{"compound": "O vacancy occupied by a single H atom in amorphous Ga-Sn-Zn-O (Ga:Sn:Zn = 1:2:4)", "system": "6 sampled sites that can trap electrons, Fermi level at the conduction band minimum", "method": "HSE06 (relaxed in HSE06)", "remark": "a learned potential made the glass; not checked against measurements", "fraction of sites where charge state +1 has the lowest formation energy [%]": 100}